Compound	Symmetry	Theory	Result
ScInS$_3$	P2$_1$/m	r2SCAN+rVV10	volumetric mass density 3.79 g/cm^3; decomposition energy (negative if stable) 81 meV atom⁻¹; atomisation energy per atom 4.63 eV atom⁻¹
TaV$_2$Te$_6$	C2/m	r2SCAN+rVV10	volumetric mass density 7.36 g/cm^3; decomposition energy (negative if stable) 59 meV atom⁻¹; atomisation energy per atom 4.14 eV atom⁻¹; density of states at the Fermi level 0.37 per eV per atom
AgHf$_{14}$ZrO$_{32}$	P1	r2SCAN	volumetric mass density 9.59 g/cm^3; decomposition energy (negative if stable) 47 meV atom⁻¹; atomisation energy per atom 7.45 eV atom⁻¹
La$_{15}$LuCu$_{16}$O$_{48}$	R3	r2SCAN+U	volumetric mass density 7.30 g/cm^3; decomposition energy (negative if stable) 28 meV atom⁻¹